Calculated properties

When tetragonal ordered In0.5Ga0.5As(110) surface (I-42d) (8.3 Å thin film) is calculated with GGA-PBEsol, the E_vac − E_CBM is 3.9 eV.

We ran r2SCAN+SOC on rhombohedral IrF3(11-20) surface (R-3c) (7.4 Å thin film) and found that its E_vac − E_CBM is 6.3 eV.

We ran r2SCAN+rVV10 on a 2D slab of monoclinic ordered WSe0.5Te1.5 (P21/m) (2-layer-thick film) and found that its E_vac − E_CBM is 3.6 eV.

We ran HLE16 on trigonal ScAl5N6(10-10) surface (P31m) (9.6 Å thin film) and found that its E_vac − E_CBM is 3.0 eV.

We ran r²SCAN on the (11-20) surface of Ga4AlN2As3 (R3m) (5.5 Å film) and found that its E_vac − E_CBM is 4.3 eV.

When rhombohedral SrCaNF(11-20) surface (R3m) (10.8 Å thin film) is calculated with sX-LDA, the E_vac − E_CBM is 1.9 eV.

When the (010) surface of Pb3S2Se (P21/m) (8.4 Å film) is calculated with HSE, the E_vac − E_CBM is 3.0 eV.

We ran PBEsol+D3(BJ) on a sheet of GaAl2Te3 (C2/m) (2 layers) and found that its E_vac − E_CBM is 3.5 eV.

When a 2D slab of ZrBrCl is calculated with HISS, the E_vac − E_CBM is 3.8 eV.

We ran LAK on orthorhombic Al2BAs3(010) surface (Imm2) (5.7 Å thin film) and found that its E_vac − E_CBM is 4.4 eV.

When a 2D slab of monoclinic HfTe5 (Cm) (2-layer-thick film) is calculated with HSE06+D3, the E_vac − E_CBM is 4.2 eV.

When orthorhombic Hg2ZnS3(010) surface (Cmc21) (10.5 Å thin film) is calculated with r²SCAN, the E_vac − E_CBM is 4.7 eV.